Calculated properties

| crystal | system | method | remark | average O–Si ICOHP of added O bonded to 2 Si [eV] | average covalent bond order ICOBI between O and Si for newly added O bonded to 2 Si |
|---|---|---|---|---|---|
| (2×1)-reconstructed Si0.5Ge0.5(100) surface with every dimer atom capped by a single Cl, after adsorbing 0.8 × 10¹⁴ O atoms/cm² | surface unit cell of 1.23 nm² | r²SCAN+rVV10 | a rebuilt layer, which a real surface needn't reach; from a provisional projection; one random arrangement of the alloy | -8.13 | 0.76 |